Calculated properties

bixbyite In2O3 (Ia-3, no. 206), substitutional osmium on the indium site, lowest formation energy configuration for each q by hybrid DFT (HSE06) (remark: the supercell may bias an open shell's anisotropy; not checked against measurements) -> lowest principal value of the force dipole tensor at defect charge q = +3, Fermi level at the top of the valence band (positive when it dilates the crystal) -0.1 eV, middle principal elastic dipole moment at charge +3, Fermi level at VBM (sign convention: positive expands the crystal) 0.0 eV, P_max(q = +3, EF = E_VBM), largest eigenvalue of the elastic dipole tensor (positive = expansion) 1.9 eV